First-principles data

Task: estimate the r2SCAN meta-GGA result for Al2H3F3 (space group P1).
Answer: bulk modulus K 39 GPa